- low-density amorphous InGaZnO4 (4.75 g/cm³), O atom (bonded to 1 Ga and 2 Zn; 3.95 Å from the defect) at an O vacancy (charge +2; the missing O was bonded to 1 In and 2 Ga; nearest metals In at 2.0 Å, Ga at 2.7 Å, Ga at 3.0 Å, Ga at 3.2 Å and Ga at 3.7 Å): HSE06 on r2SCAN geometries (remark: such values missed their lab check; a learned potential made the glass; includes a lasting rearrangement of the glass) electric quadrupole coupling constant C_Q of the O-17 nucleus 4.18 MHz